Simulation summary

compound & space group & system & functional & remark & result \\
\hline
aluminum (001) & No. 213 & slab thickness = 6.9 Å & mBEEF & - & density of states within about 0.2 eV of the Fermi level 0.431 states/eV per atom \\
Ti$_3$Ru$_4$Zn (11$\bar{2}$0) & No. 166 & slab thickness = 8.6 Å & PBEsol & - & work function 4.71 eV \\
CoNi$_2$Ga$_6$ & No. 164 & - & HSE06 & - & density of states within about 0.2 eV of the Fermi level 0.378 states/eV per atom \\
Ti$_2$BN (100) & No. 63 & slab thickness = 7.8 Å & SevenNet-l3i5 (machine-learned potential) & - & surface energy 2.74 J/m2 \\
Mg2RuAl & Cmcm & - & PBEsol & - & density of states within about 0.4 eV of the Fermi level 0.524 states/eV per atom \\
Ta13W3 & Amm2 & neutral W vacancy (next to 7 Ta and 1 W), 32-atom cell & HSE03 & - & density of states within about 0.4 eV of the Fermi level 0.987 states/eV per atom \\
ZrIn$_2$ & - & (001)-oriented film, ca. 14 Å thick, outermost indium exchanged for zinc & LDA (VWN) & - & density of states within about 0.2 eV of the Fermi level 0.558 states/eV per atom \\
Zr5Pb3P & P63/mcm & neutral Zr vacancy (17-fold site), 36-atom cell & r2SCAN+SOC & - & density of states within about 0.4 eV of the Fermi level 0.551 states/eV per atom \\
HfRh$_3$Ge$_2$ & No. 194 & Nb-for-Hf substitution, site fraction 1/6 & r2SCAN & - & lattice constant a 4.239 Å; lattice constant c 11.62 Å; mean distance from the doped site to its 14 nearest neighbours 2.923 Å; change in volume per atom -0.463 % \\
ScAl$_5$N$_6$ (10$\bar{1}$0) & No. 157 & slab thickness = 9.6 Å & PBEsol & - & surface energy 2.29 J/m2 \\
Fr3CuAg2Sb2 & C2/m & - & PBEsol & - & volume 36.2 Å³/atom \\
germanium diselenide & No. 122 & Li-for-Ge substitution, site fraction 1/10 & PBEsol & doubtful & substitution energy 1.37 eV \\